First-principles data

α-cristobalite SiO2(101) with 4.9 single silanols per nm², band of the O-H stretch of OH bonded to Hf (the lower in wavenumber of 2 such; one mode per cell) at the reacting site after the step Hf-O-H* + Ti(OMe)4 → Hf-O-Ti(OMe)3* + MeOH (earlier: HfCl4 binds at O-H and loses Cl as HCl, then H2O replaces the grafted group's Cl with OH, releasing HCl (three times)), 1.6 nm² cell / DFT-PBEsol (remark: such values missed their lab check in r2SCAN+rVV10; the product may have lower forms) / wave number (harmonic) 3707 cm^-1